tetragonal PtNi2 (001) surface (I4_1/amd), 11.0 Å film | HSE06 | net magnetic moment μ 0.75 μ_B/atom
rhombohedral Ru5Co (10-10) surface (R32), 6.6 Å film | r2SCAN | net magnetic moment μ 0.70 μ_B/atom
monoclinic NaMn3O6 (010) surface (C2/m), 4.2 Å film | PBEsol | net magnetic moment μ 1.00 μ_B/atom
rhombohedral Ru2CoNi2Al3 (R3m) | HSE06 | net magnetic moment μ 0.47 μ_B/atom